First-principles data

iridium dioxide in P4_2/mnm, B hopping between interstitial positions, in the fastest direction, along [001] by PBEsol + harmonic transition-state theory on rescaled r2SCAN geometries and vibrations (remark: not checked against measurements; most of the impurity would be trapped at vacancies, so a measured diffusivity would be lower) -> base-10 logarithm of the diffusivity D (m²/s) at 100 °C -25.9, base-10 logarithm of the diffusivity D (m²/s) at 400 °C -17.1, base-10 logarithm of the diffusivity D (m²/s) at 800 °C -12.9, Arrhenius activation energy E_a of diffusion at 400 °C 1.47 eV, log10 D_0 (D_0 in m²/s, T = 400 °C) -6.0
the gas-phase ligand exchange RuH(O)F3 + SiH4 → RuH2(O)F2 + SiH3F by ωB97M-V//ωB97X-D3(BJ) (remark: not checked against measurements; a species has a lower, rearranged form) -> activation enthalpy at 298 K relative to the separated reactants on the singlet surface 49.5 kJ/mol
glassy In2O3, In atom (bonded to 6 O; 2.92 Å from the defect) at interstitial H (charge -1; as a hydroxyl; nearest metals In at 2.5 Å, In at 2.6 Å, In at 2.7 Å, In at 2.8 Å and In at 2.9 Å) by HSE06 on r2SCAN geometries (remark: such values missed their lab check, which had only other elements; a learned potential made the glass; it may ionize in a larger cell; metals trap two of the electrons, and in HSE06 such forms are almost never as stable as charge +1; includes a lasting rearrangement of the glass) -> C_Q (e²qQ/h) of ¹¹⁵In -271 MHz
antipolar orthorhombic (Pbca) HfO2 doped with 12.5 cat.% Gd, charge-compensated by oxygen vacancies on 3.12% of the O sites, clamped to the polar phase's (111) plane at +2% biaxial strain, in its own lowest orientation, one quasi-random Hf28Gd4O62 cell by DFT-PBEsol (remark: not checked against measurements) -> energy difference from the polar Pca2_1 film, E − E_film(Pca2_1) -10.2 meV per formula unit
amorphous In-Zn oxide (In:Zn = 2:1), O atom (neighbours Zn at 1.88 Å (which has 5 O), Zn at 1.90 Å (4 O), In at 2.05 Å (5 O)), defect-free, quenched sample 8, 1 eV broadening, energy scale calibrated to ZnO's measured peak by r2SCAN with a full core hole (remark: such values missed their lab check; a learned potential made the glass) -> onset energy of the oxygen K-edge NEXAFS spectrum at the 0.25 Mb level 531.28 eV, normalized first moment of the O K-edge XAS spectrum over 528–548 eV 538.64 eV, O K-edge XAS peak position (1st of 5 peaks) 533.4 eV, O K-edge XAS peak position (peak 2 of 5) 536.3 eV, O K-edge absorption peak energy (3rd of 5 peaks) 540.8 eV, oxygen K-edge absorption peak energy (4th of 5 peaks) 544.3 eV
alpha-aluminum oxide, Y replacing Al adjacent to C replacing Al (YAl–CAl), in its lowest form at each charge by DFT-HSE06 (remark: the supercell may bias an open shell's anisotropy; a charge isn't stable at this strain; not checked against measurements) -> ΔE_form (+2% biaxial strain, (001) plane, q = 0) -467 meV
reaction Mo(acac)3(g) + SiH4(g) → Mo(s) + SiH3OC(CH3)(CHC(CH3)(O))(g) + 8/5 CH2CCHCCH(g) + 2 CO2(g) + 43/10 H2(g), acac: acetylacetonate by optB88-vdW//rev-vdW-DF2 (remark: this method missed its lab check, putting depositions too far uphill) -> reaction energy (electronic) 8.67 eV, free energy of reaction, ΔG_r, at 200 °C and a partial pressure of 1 bar for each gas 2.73 eV, free energy of reaction, ΔG_r, at 300 °C and a partial pressure of 1 bar for each gas 1.70 eV, free energy of reaction, ΔG_r, at 400 °C and a partial pressure of 1 bar for each gas 0.67 eV
monoclinic HfO2, space group P21/c, doped with magnesium (6.25% of cation sites) and containing 3.12% compensating oxygen vacancies, clamped to the polar phase's (111) plane at -2% biaxial strain, in its own lowest orientation, one quasi-random Hf30Mg2O62 cell by DFT-r2SCAN (remark: not checked against measurements; the monoclinic phase is strongly distorted) -> minimum pseudocubic lattice parameter 5.049 Å, intermediate pseudocubic lattice parameter 5.136 Å, longest pseudocubic lattice parameter 5.306 Å
surface step (CH3)2NNH2* → N(CH3)2* + NH2* on Rh (111) precovered by 1.9 (Cp) per nm², 1.57 nm² cell by optB88-vdW//rev-vdW-DF2 (remark: the same calculation in rev-vdW-DF2 missed its lab check on clean surfaces' barriers) -> activation energy from the adsorbed reactant 0.30 eV
monoclinic HfO2(-111), initially bare, with O replaced by 2 Cl at 5.3 per nm², recoil ejection of HfCl3 from the surface, kick along the outward normal to the group HfCl3 as a whole, which has 3 Hf-Cl bonds to the surface and whose Hf lies 1.59 Å below the highest atom, 1.31 nm² cell at 0 K by r2SCAN+rVV10 on r2SCAN geometries (remark: not checked against measurements) -> E_removal (neutral HfCl3 to infinite separation, unrelaxed) 6.70 eV
amorphous Ga-Zn oxide (Ga:Zn = 2:1), Ga atom (bonded to 5 O at 1.88 to 2.21 Å), defect-free, quenched sample 4 by DFT-r2SCAN (remark: such values missed their lab check; a learned potential made the glass) -> ⁷¹Ga quadrupole coupling constant (C_Q) -12.4 MHz, asymmetry parameter η of the electric field gradient tensor 0.63
Si-C bond rupture in the SiF3-CH2OH model cluster by F⁻(aq), representing a pristine or plasma-processed low-k film, 3 further explicit waters, etchant at 1 mol/L, associative path by DLPNO-CCSD(T)/CBS//B3LYP-D4 plus ωB97M-V/SMD solvation (remark: this method missed its lab check) -> ΔG of the reactant complex vs. separated reactants (25 °C) 31.3 kJ/mol, ΔG(INT1, adduct) at 25 °C relative to separated reactants -27.8 kJ/mol, Gibbs free energy change ΔG on going from the separated reactants to the second TS (Si–O bond formation) at 25 °C -2.8 kJ/mol, relative Gibbs energy of the adduct INT2 (25 °C, separated reactants as zero) -2.9 kJ/mol, G_rel(TS3) referenced to separated reactants, Si-C bond cleavage plus H transfer, 25 °C 105.7 kJ/mol, relative Gibbs energy of the post-reaction complex (25 °C, separated reactants as zero) -137.5 kJ/mol